* ZrCuCsSe3 (Cmcm): r2SCAN+rVV10 magnetic moment 0.00 μ_B/atom
* CdHg8PbTl2Rb4S16 (F222): r2SCAN+rVV10 low-frequency dielectric constant 9.2
* GaFe4Sb (P-62m): PBEsol calculated electronic band gap 0.00 eV
* antifluorite Li2Te (Fm-3m): r2SCAN+rVV10 magnetic moment 0.00 μ_B/atom
* Li2VF6 (P42/mnm), (110) surface: r2SCAN+rVV10 ionization potential (semilocal DFT) 7.21 eV, semilocal EA 6.34 eV
* BaLaAlTiO6 (P4/nmm): r2SCAN E_form -3.51 eV atom⁻¹
* Ta4TiSc3C8 (C2/m): r2SCAN E_form -0.85 eV atom⁻¹
* praseodymium oxyiodide (P4/nmm): r2SCAN E_form -2.93 eV atom⁻¹
* PbPd5(20-21) (P-3m1), slab: large: RPBE E_ad of H using RPBE -0.48 eV, E_ad of S using RPBE -1.41 eV, ΔE_H* − ΔE_S* (RPBE) 0.93 eV
* rhenium(VII) oxide (P212121): r2SCAN magnetic moment 0.00 μ_B/atom
* SnPtSc (F-43m): r2SCAN shear elastic modulus 41 GPa, Young's modulus of elasticity 111 GPa
* SrTi3O7 (Cm): derived from the study of a defect (r2SCAN, against HSE06's band edges), and from the study of self-trapping (r2SCAN, with the carrier's self-interaction removed) energy change on substituting a proton for a hole -1.86 eV
* SnGa2ZnN4 (Pmn21), nitrogen-site vacancy (V_N): a hydrogen-like model (on r2SCAN's band mass) (remark: a hydrogen-like estimate) DD-RSH-CAM donor transition level below the conduction band minimum 0.02 eV
* Li2Co12Ni7 (P-3m1): r2SCAN (remark: the magnetic order is undecided) maximum local magnetic moment 1.93 μB, magnetization 1.32 T, absolute spin polarisation at the Fermi level 53 %, energy advantage of parallel spin alignment over the best alternative arrangement 0.0 meV per magnetic atom
* Zn3BeMg2P4(01-11) (P-3m1): r2SCAN specific surface energy 0.72 J/m^2
* Ag2S (Pn-3m): HSE06 calculated smallest direct band-gap energy E_g,dir 2.73 eV, calculated fundamental gap including spin–orbit effects 2.62 eV; vs measured: Ag2S (P21/c): band gap 0.9 eV (300 K), band gap 1.0 eV (300 K)
* Ba2PbO6S (Cmc21): HSE06 calculated electronic band gap 3.93 eV
* NaCa5Cr4Si5O24As (I-4c2), neutral oxygen-site vacancy (V_O), O-rich: r2SCAN+U defect formation energy 3.25 eV
* SrCa2SnTe4 (I4/mmm): r2SCAN calculated density 4.87 g/cm³, ΔE vs. competing phases 26 meV per atom, atomisation energy per atom 3.80 eV atom⁻¹
* Ti2V3Ru2Cd3 (P4/mmm): r2SCAN bulk elastic modulus 122 GPa
* AlMg3K4Te4SCl3 (P1): r2SCAN mean atomic volume 32.3 Å3/atom
* zirconium monogermanide (Cmcm), dilute-limit Cu incorporation: r2SCAN enthalpy of solution of Cu 0.04 eV, solution enthalpy ΔH_sol of Cu at the solid solubility limit 0.23 eV, volume change per Cu solute atom -1.8 Å^3, change in heat of solution ΔH_sol on going from the elemental reference to saturation 0.19 eV
* PtIrBa2Si2 (Cmc21): r2SCAN calculated electronic band gap 0.00 eV
* Ba2Sr2HfZr3O12 (Pc): r2SCAN mean atomic volume 14.3 Å3/atom
* Ga3ScBi4Ba8O24 (I4/mmm): HSE06 calculated fundamental gap including spin–orbit effects 1.36 eV
* In2BeO4 (Pnma): r2SCAN calculated density 6.33 g/cm³, ΔE vs. competing phases 34 meV per atom, atomisation energy per atom 4.99 eV atom⁻¹
* ZnMg4Se5 (R3m): r2SCAN+rVV10 bulk elastic modulus 53 GPa
* La6AgBi5 (C2/m): r2SCAN bulk elastic modulus 49 GPa
* Nb12TiSe25 (Pm): r2SCAN+rVV10 (remark: the magnetic order is undecided) magnetic moment 0.17 μ_B/atom
* Bi4Pb3Pd3 (P4/m): r2SCAN calculated density 11.24 g/cm³, ΔE vs. competing phases 15 meV per atom, atomisation energy per atom 3.17 eV atom⁻¹, N(E_F) 0.48 per eV per atom
* wurtzite-derived MoZn3N4, substitutional gallium on the zinc site (Ga_Zn): the study of a defect in HSE06 (on r2SCAN's structures) HSE06 energy separation between the deepest defect level and the nearest band edge 0.40 eV, E_C − E_D for Ga (HSE06) 0.40 eV
* TlAlF6 (R-3): HSE06 calculated electronic band gap 5.38 eV